Calculated properties

| Formula | Space group | Theory | Result |
|---|---|---|---|
| MgRh4Zn8 | I4/mmm, #139 | r2SCAN meta-GGA | unscreened intraband plasma energy 6.28 eV; smallest eigenvalue of the unscreened plasma frequency tensor 4.88 eV; lowest plasmon energy 13.23 eV; plasmonic quality factor −ε_1/ε_2 at 633 nm 0.51; solar absorptance of an opaque sample 37 %; visible transmittance T_vis at a film thickness of 10 nm 44 % |
| TeSe2 | Cmmm, #65 | r2SCAN+rVV10 | unscreened intraband plasma energy 3.09 eV; smallest eigenvalue of the unscreened plasma frequency tensor 0.61 eV; lowest plasmon energy 5.66 eV; solar absorptance of an opaque sample 46 %; visible transmittance T_vis at a film thickness of 10 nm 26 %; width of the photon-energy range with hyperbolic dispersion 1.93 eV |
| Sr3CaZn8 | R3m | r2SCAN meta-GGA | unscreened intraband plasma energy 4.98 eV; smallest eigenvalue of the unscreened plasma frequency tensor 4.88 eV; lowest plasmon energy 10.77 eV; plasmonic quality factor −ε_1/ε_2 at 633 nm 2.0; solar absorptance of an opaque sample 25 %; visible transmittance T_vis at a film thickness of 10 nm 40 % |
| BaRu2B2 | I4/mmm, #139 | r2SCAN meta-GGA | unscreened intraband plasma energy 2.29 eV; smallest eigenvalue of the unscreened plasma frequency tensor 0.74 eV; lowest plasmon energy 12.57 eV; solar absorptance of an opaque sample 61 %; visible transmittance T_vis at a film thickness of 10 nm 38 %; width of the photon-energy range with hyperbolic dispersion 0.00 eV |
| LaZrGa3 | Cmcm, #63 | r2SCAN meta-GGA | unscreened intraband plasma energy 2.89 eV; smallest eigenvalue of the unscreened plasma frequency tensor 1.62 eV; lowest plasmon energy 13.78 eV; solar absorptance of an opaque sample 49 %; visible transmittance T_vis at a film thickness of 10 nm 27 %; width of the photon-energy range with hyperbolic dispersion 0.00 eV |
| Sr2Cu3Al6 | P-62m | r2SCAN meta-GGA | unscreened intraband plasma energy 3.88 eV; smallest eigenvalue of the unscreened plasma frequency tensor 3.12 eV; lowest plasmon energy 13.07 eV; plasmonic quality factor −ε_1/ε_2 at 633 nm 0.32; solar absorptance of an opaque sample 35 %; visible transmittance T_vis at a film thickness of 10 nm 27 % |
| Cu2Zn3Ga | C2/m, #12 | r2SCAN meta-GGA | unscreened intraband plasma energy 7.40 eV; smallest eigenvalue of the unscreened plasma frequency tensor 6.14 eV; lowest plasmon energy 13.60 eV; plasmonic quality factor −ε_1/ε_2 at 633 nm 0.24; solar absorptance of an opaque sample 28 %; visible transmittance T_vis at a film thickness of 10 nm 16 % |
| Nb2MoGa2 | P4/mbm, #127 | r2SCAN meta-GGA | unscreened intraband plasma energy 2.46 eV; smallest eigenvalue of the unscreened plasma frequency tensor 2.18 eV; lowest plasmon energy 19.53 eV; solar absorptance of an opaque sample 44 %; visible transmittance T_vis at a film thickness of 10 nm 20 %; width of the photon-energy range with hyperbolic dispersion 0.00 eV |